According to DFT-r2SCAN, BeMg3S4 (Cm) has a nearest-neighbor distance averaged over S atoms of 2.228 Å. According to MACE-MPA-0 (machine-learned potential), Au$_2$HgGeS$_2$Te$_2$ (C2) (remark: doubtful: it relaxed to a cell whose proportions differ from the given one's by over 8%) has a V/N of 30 Å^3/atom. At the PET-OMAD-S (machine-learned potential) level, Cd4Te3Se (P-43m) shows a G$_{VRH}$ of 13.16 GPa, a Hill Young's modulus E$_H$ of 35.84 GPa, a frequency of the highest optical mode at Γ in the computed cell of 164.4 1/cm, an E$_{mix}$ (ref. CdTe and CdSe, both F-43m) of 10.43 meV/atom, a Poisson's ratio from the Hill-averaged bulk and shear moduli of 0.361 and a longitudinal sound speed in the polycrystalline material of 3.235 km/s. At the r²SCAN+D3(BJ) level, ordered V$_2$Te$_{0.25}$Se$_{0.75}$ (I4mm) shows a calculated density of 6.579 g cm⁻³, a mean nearest-neighbour (NN) spacing of 2.550 Å, an a-axis lattice constant of 4.452 Å, a c-axis length of 19.67 Å, a mean Se–neighbor distance (5 nearest neighbors) of 2.524 Å and a mean Te–neighbor distance (5 nearest neighbors) of 2.753 Å. According to r²SCAN+D3(BJ), ZrMoS$_4$ (Pm) (ε$_{biax}$ = +3% in the (001) plane) has a distance from molybdenum to the furthest atom in its first coordination sphere of 2.468 Å and a strain component in the direction normal to (001) of -1.942 %. At the DFT-PBEsol level, RuIr (P-6m2) shows a basal-plane resistivity scaling figure of merit (ρ$_{0λ}$) of 5.090 10⁻¹⁶ Ω m² and a ρλ figure of merit for c-axis transport of 4.843 10⁻¹⁶ Ω m². At the TPSS level, Zr2AgZn (P4/mmm) shows a D(E) averaged from about 0.2 eV below to about 0.2 eV above E$_F$ of 0.912 states/eV per atom and a mean Fermi velocity ⟨v$_F$⟩ of 3.375 10⁵ m/s. At the DFT-PBEsol level, Co$_4$NbV$_3$ (I4/mmm) shows a longitudinal sound speed in the polycrystalline material of 6.351 km/s, an aggregate shear-wave velocity V$_S$ of 2.989 km/s and a Debye temperature from elastic constants of 439.1 K.